Computed values

When TiCl<sub>4</sub> on Si-terminated C54-TiSi<sub>2</sub>(111) is calculated with rev-vdW-DF2, the change in zero-point energy upon adsorption is 0 eV, the adsorbate net charge from Bader charge analysis is -0.67 e, the ΔΦ upon adsorption (1 adsorbate per 1.36 nm²) is 0.62 eV and the harmonic ν<sub>max</sub> of the adsorbate is 404 cm^-1. When SiH(CH3)3 adsorbed on Cu(111) is calculated with rev-vdW-DF2, the change in zero-point energy upon adsorption is -0.01 eV, the adsorbate net charge from Bader charge analysis is 0.05 e, the ΔΦ upon adsorption (1 adsorbate per 0.9 nm²) is -0.90 eV and the harmonic ν<sub>max</sub> of the adsorbate is 3017 cm^-1. We ran rev-vdW-DF2 on adsorbed MoO<sub>2</sub>F<sub>2</sub> on Mo(111) and found that its change in zero-point energy upon adsorption is 0.01 eV, its adsorbate net charge from Bader charge analysis is -2.17 e, its ΔΦ upon adsorption (1 adsorbate per 1.2 nm²) is 0.41 eV and its harmonic ν<sub>max</sub> of the adsorbate is 539 cm^-1. We ran rev-vdW-DF2 on adsorbed cyclo-CH<sub>2</sub>CH<sub>2</sub>CH<sub>2</sub>CHCH on the (110) surface of tungsten and found that its change in zero-point energy upon adsorption is -0.07 eV, its adsorbate net charge from Bader charge analysis is -0.84 e, its ΔΦ upon adsorption (1 adsorbate per 1.14 nm²) is -0.72 eV and its harmonic ν<sub>max</sub> of the adsorbate is 2999 cm^-1. We ran rev-vdW-DF2 on Co/Si-terminated CoSi<sub>2</sub>(110) with adsorbed SiCl<sub>3</sub>N(CH<sub>3</sub>)<sub>2</sub> and found that its change in zero-point energy upon adsorption is 0.01 eV, its adsorbate net charge from Bader charge analysis is -0.02 e, its ΔΦ upon adsorption (1 adsorbate per 1.21 nm²) is -0.46 eV and its harmonic ν<sub>max</sub> of the adsorbate is 3035 cm^-1. We ran rev-vdW-DF2 on Al/Co-terminated CoAl(110) with adsorbed CO<sub>2</sub> and found that its change in zero-point energy upon adsorption is -0.02 eV, its adsorbate net charge from Bader charge analysis is -1.56 e, its ΔΦ upon adsorption (1 adsorbate per 0.91 nm²) is 0.41 eV and its harmonic ν<sub>max</sub> of the adsorbate is 1243 cm^-1. When adsorbed NH<sub>3</sub> on Rh(211) is calculated with rev-vdW-DF2, the change in zero-point energy upon adsorption is 0.1 eV, the adsorbate net charge from Bader charge analysis is 0.18 e, the ΔΦ upon adsorption (1 adsorbate per 1.07 nm²) is -0.87 eV and the harmonic ν<sub>max</sub> of the adsorbate is 3454 cm^-1. We ran rev-vdW-DF2 on O2 adsorbed on Ru(0001) (remark: some starts fell apart, so it may be short-lived) and found that its change in zero-point energy upon adsorption is 0.03 eV, its adsorbate net charge from Bader charge analysis is -0.70 e, its ΔΦ upon adsorption (1 adsorbate per 1.02 nm²) is 0.48 eV and its harmonic ν<sub>max</sub> of the adsorbate is 1015 cm^-1. We ran rev-vdW-DF2 on surface-bound HF on silicon-terminated tetragonal MoSi<sub>2</sub>(112) and found that its change in zero-point energy upon adsorption is 0.03 eV, its adsorbate net charge from Bader charge analysis is -0.09 e, its ΔΦ upon adsorption (1 adsorbate per 1.24 nm²) is 0.38 eV and its harmonic ν<sub>max</sub> of the adsorbate is 3531 cm^-1. We ran rev-vdW-DF2 on CpH(ads) on Ir(111) and found that its change in zero-point energy upon adsorption is 0.05 eV, its adsorbate net charge from Bader charge analysis is -0.12 e, its ΔΦ upon adsorption (1 adsorbate per 1.03 nm²) is -0.92 eV and its harmonic ν<sub>max</sub> of the adsorbate is 3081 cm^-1. We ran rev-vdW-DF2 on Si<sub>2</sub>H<sub>6</sub> on the Ni/Si-terminated NiSi(010) surface (b < a < c setting) and found that its change in zero-point energy upon adsorption is 0 eV, its adsorbate net charge from Bader charge analysis is -0.05 e, its ΔΦ upon adsorption (1 adsorbate per 1.16 nm²) is -0.18 eV and its harmonic ν<sub>max</sub> of the adsorbate is 2151 cm^-1. When atomic I adsorbate/IrAl(110) (mixed Al/Ir termination) is calculated with rev-vdW-DF2, the change in zero-point energy upon adsorption is 0.01 eV, the adsorbate net charge from Bader charge analysis is -0.21 e, the ΔΦ upon adsorption (1 adsorbate per 1.02 nm²) is -0.25 eV and the harmonic ν<sub>max</sub> of the adsorbate is 117 cm^-1. When surface-bound MoI<sub>4</sub> on silicon-terminated Mo<sub>3</sub>Si(110) is calculated with rev-vdW-DF2, the change in zero-point energy upon adsorption is 0.02 eV, the adsorbate net charge from Bader charge analysis is -0.73 e, the ΔΦ upon adsorption (1 adsorbate per 1.35 nm²) is 0.13 eV and the harmonic ν<sub>max</sub> of the adsorbate is 203 cm^-1. When CH2NH adsorbed on Al-terminated γ-TiAl(110) is calculated with rev-vdW-DF2, the change in zero-point energy upon adsorption is 0.04 eV, the adsorbate net charge from Bader charge analysis is -1.53 e, the ΔΦ upon adsorption (1 adsorbate per 1.37 nm²) is -0.37 eV and the harmonic ν<sub>max</sub> of the adsorbate is 3377 cm^-1. When surface-bound AlFI<sub>2</sub> on aluminum-terminated Al<sub>3</sub>Ta(110) is calculated with rev-vdW-DF2, the change in zero-point energy upon adsorption is 0.01 eV, the adsorbate net charge from Bader charge analysis is -0.97 e, the ΔΦ upon adsorption (1 adsorbate per 1.4 nm²) is 0.31 eV and the harmonic ν<sub>max</sub> of the adsorbate is 463 cm^-1. When ring fragment cyclo[CH<sub>2</sub>CH<sub>2</sub>CH<sub>2</sub>CHCH] adsorbed on the Si-terminated TaSi<sub>2</sub>(10-12) facet is calculated with rev-vdW-DF2, the change in zero-point energy upon adsorption is 0.02 eV, the adsorbate net charge from Bader charge analysis is -1.23 e, the ΔΦ upon adsorption (1 adsorbate per 1.53 nm²) is -0.46 eV and the harmonic ν<sub>max</sub> of the adsorbate is 3009 cm^-1. We ran rev-vdW-DF2 on Al/Ni-terminated NiAl(110) with adsorbed CH<sub>2</sub>NH and found that its change in zero-point energy upon adsorption is 0.07 eV, its adsorbate net charge from Bader charge analysis is -1.27 e, its ΔΦ upon adsorption (1 adsorbate per 0.94 nm²) is -0.37 eV and its harmonic ν<sub>max</sub> of the adsorbate is 3350 cm^-1. When Co/Si-terminated CoSi(100) with adsorbed Co(CO)<sub>3</sub>(NO) is calculated with rev-vdW-DF2 (remark: a pose with a barely broken bond is lower; some starts fell apart, so it may be short-lived), the change in zero-point energy upon adsorption is 0 eV, the adsorbate net charge from Bader charge analysis is -1.27 e, the ΔΦ upon adsorption (1 adsorbate per 1.17 nm²) is 0.43 eV and the harmonic ν<sub>max</sub> of the adsorbate is 2047 cm^-1. We ran rev-vdW-DF2 on CpH adsorbed on Si-terminated ZrSi2(021) (axes c < a < b) and found that its change in zero-point energy upon adsorption is 0.03 eV, its adsorbate net charge from Bader charge analysis is -1.14 e, its ΔΦ upon adsorption (1 adsorbate per 0.92 nm²) is -0.84 eV and its harmonic ν<sub>max</sub> of the adsorbate is 3016 cm^-1. We ran rev-vdW-DF2 on Ni(CH<sub>2</sub>CHCH<sub>2</sub>)<sub>2</sub> on Ni-terminated delta-Ni<sub>2</sub>Si(100) (axes b < a < c) and found that its change in zero-point energy upon adsorption is -0.03 eV, its adsorbate net charge from Bader charge analysis is -0.48 e, its ΔΦ upon adsorption (1 adsorbate per 1.05 nm²) is -0.81 eV and its harmonic ν<sub>max</sub> of the adsorbate is 3102 cm^-1. We ran rev-vdW-DF2 on N2O adsorbed on Pt(111) and found that its change in zero-point energy upon adsorption is 0.01 eV, its adsorbate net charge from Bader charge analysis is -0.01 e, its ΔΦ upon adsorption (1 adsorbate per 1.29 nm²) is -0.32 eV and its harmonic ν<sub>max</sub> of the adsorbate is 2246 cm^-1. We ran rev-vdW-DF2 on surface-bound CH<sub>3</sub>OH on silicon-terminated NbSi<sub>2</sub>(10-12) and found that its change in zero-point energy upon adsorption is 0.05 eV, its adsorbate net charge from Bader charge analysis is -0.03 e, its ΔΦ upon adsorption (1 adsorbate per 1.53 nm²) is -0.58 eV and its harmonic ν<sub>max</sub> of the adsorbate is 3559 cm^-1. When CHCCHCCF<sub>2</sub> on Al-terminated θ-CuAl<sub>2</sub>(001) is calculated with rev-vdW-DF2, the change in zero-point energy upon adsorption is 0.04 eV, the adsorbate net charge from Bader charge analysis is -2.76 e, the ΔΦ upon adsorption (1 adsorbate per 1.46 nm²) is 0.36 eV and the harmonic ν<sub>max</sub> of the adsorbate is 2946 cm^-1. We ran rev-vdW-DF2 on surface-bound SiI<sub>4</sub> on silicon-terminated tetragonal WSi<sub>2</sub>(112) (remark: a pose with a barely broken bond is lower; some starts fell apart, so it may be short-lived) and found that its change in zero-point energy upon adsorption is 0.01 eV, its adsorbate net charge from Bader charge analysis is -0.06 e, its ΔΦ upon adsorption (1 adsorbate per 1.24 nm²) is -0.13 eV and its harmonic ν<sub>max</sub> of the adsorbate is 385 cm^-1. We ran rev-vdW-DF2 on SiCl<sub>3</sub>CH<sub>2</sub>CHCH<sub>2</sub> adspecies on the Si-terminated (011) surface of IrSi (cell axes b < a < c) and found that its change in zero-point energy upon adsorption is 0.03 eV, its adsorbate net charge from Bader charge analysis is -0.74 e, its ΔΦ upon adsorption (1 adsorbate per 1.57 nm²) is 0.09 eV and its harmonic ν<sub>max</sub> of the adsorbate is 2996 cm^-1. When adsorbed BHCl<sub>2</sub> on Ni(111) is calculated with rev-vdW-DF2, the change in zero-point energy upon adsorption is -0.01 eV, the adsorbate net charge from Bader charge analysis is -0.40 e, the ΔΦ upon adsorption (1 adsorbate per 0.85 nm²) is -0.23 eV and the harmonic ν<sub>max</sub> of the adsorbate is 1825 cm^-1. We ran rev-vdW-DF2 on SiF<sub>3</sub>CH<sub>3</sub>* on mixed Ru/Si-terminated RuSi(110) (CsCl structure) and found that its change in zero-point energy upon adsorption is 0.01 eV, its adsorbate net charge from Bader charge analysis is -0.06 e, its ΔΦ upon adsorption (1 adsorbate per 0.97 nm²) is -0.05 eV and its harmonic ν<sub>max</sub> of the adsorbate is 3037 cm^-1.